Simulation summary

low-density amorphous structure of InGaZnO4 at 4.75 grams per cubic centimetre, O atom (bonded to 2 Ga and 2 Zn; 3.71 Å from the defect) at interstitial H (charge -1; as a hydroxyl; nearest metals Ga at 2.4 Å, In at 2.5 Å, In at 2.6 Å, In at 2.8 Å and Ga at 3.0 Å) by r²SCAN (remark: such values missed their lab check; a learned potential made the glass; it may ionize in a larger cell; metals trap two of the electrons, and in HSE06 such forms are almost never as stable as charge +1) => NQCC C_Q for ¹⁷O -2.89 MHz, quadrupolar asymmetry 0.45